Calculated properties

optB88-vdW gives FrTlInCl3 [Cmmm] an electron effective mass of 0.56 m_e.
rVV10 predicts that SnZnO2 [P63mc] has an electron effective mass of 0.19 m_e.